Simulation summary

r2SCAN gives half-Heusler AsCoTi a V/N of 14 Å3/atom. r2SCAN gives IrMgNbNi (#216) a V/N of 15 Å3/atom. r2SCAN gives BiBrCaS$_2$ (#12) (biaxially strained by +1% in the (010) plane) a V/N of 28 Å3/atom. optB88-vdW predicts that TiPd2Cu (I4/mmm) has a V/N of 14 Å3/atom.